Compound	Space group	Case	Method	Remark	Result
Ca single atom + V_Se(top) + V_Se(bottom), nearest pair, in free-standing 1T-PtSe₂ monolayer	-	at the relaxed adatom position	r2SCAN+rVV10	-	electrons lost by Ca according to Bader charge analysis 1.48 e; Hirshfeld magnetic moment of Ca 0.00 Bohr magnetons; total magnetisation 0.0 Bohr magnetons; nearest-neighbor Ca–Pt distance 2.70 angstrom; nearest-neighbor Ca–Se distance 2.81 angstrom
beta-Ga2O3	C2/m	Ca on Ga's site next to Ge on Ga's site, charge 0, on the Ga site with 6 O at 1.94 to 2.07 Å and the Ga site with 4 O at 1.84 to 1.87 Å, atom: Ca with 6 O at 2.20 to 2.31 Å, part of the defect	r2SCAN	-	net Bader charge on Ca in the ground state 1.56 e
single Ca atom on unsupported 1H-phase TaS₂ monolayer with one substitutional O at an upper-face S site	-	adatom arriving from the upper side, at its relaxed position	rev-vdW-DF2	-	electrons lost by Ca according to Bader charge analysis 1.51 e; Hirshfeld magnetic moment of Ca 0.00 Bohr magnetons; total magnetisation 0.0 Bohr magnetons; nearest-neighbor Ca–O distance 2.12 angstrom; nearest-neighbor Ca–S distance 2.66 angstrom; nearest-neighbor Ca–Ta distance 3.36 angstrom
CaF₂	Fm3̄m, cubic	(La_Ca–Fᵢ) defect complex, charge 0, atom: Ca with 9 F at 2.34 to 2.67 Å, 2.7 Å from the defect	r2SCAN	-	net Bader charge on Ca in the ground state 1.70 e; defect-induced change in the Bader charge on calcium 0.01 e
an extra Ca atom in amorphous HfO2	-	charge +2, mean over cells' lowest sites	r2SCAN	a learned potential made the glass	electrons lost by Ca according to Bader charge analysis 1.60 e; total magnetisation 0.0 Bohr magnetons
Cu	Fm-3m	Ca migration by the vacancy mechanism, on Cu's site, paired with a vacancy of Cu	r2SCAN	-	q_Bader(Ca) at the transition state 1.23 e; local magnetic moment on Ca in the transition state 0 Bohr magnetons; V_rel (saddle point) 12.1 Å3; shortest Ca-Cu interatomic distance at the saddle point 2.60 angstrom
W₂C	P3̄1m, trigonal	vacancy-mediated Ca diffusion, substitutional on the W site, paired with V_W	r2SCAN	-	q_Bader(Ca) at the transition state 1.22 e; local magnetic moment on Ca in the transition state 0.01 Bohr magnetons; V_rel (saddle point) 4.7 Å3; shortest Ca-C interatomic distance at the saddle point 2.23 angstrom
free-standing monolayer h-BN with a Stone-Wales defect and one adsorbed Ca atom	-	adatom arriving from the upper side, at its relaxed position	r2SCAN+rVV10	the atom heals the defect	electrons lost by Ca according to Bader charge analysis 0.81 e; Hirshfeld magnetic moment of Ca 0.59 Bohr magnetons; total magnetisation 0.0 Bohr magnetons; nearest-neighbor Ca–N distance 2.50 angstrom; nearest-neighbor Ca–B distance 2.50 angstrom
NiAl	Pm3̄m, cubic	vacancy-mediated Ca diffusion, substitutional on the Al site, paired with V_Al	r2SCAN	-	q_Bader(Ca) at the transition state 1.17 e; local magnetic moment on Ca in the transition state 0 Bohr magnetons; V_rel (saddle point) 12.3 Å3; shortest Ca-Ni interatomic distance at the saddle point 2.57 angstrom; shortest Ca-Al interatomic distance at the saddle point 2.91 angstrom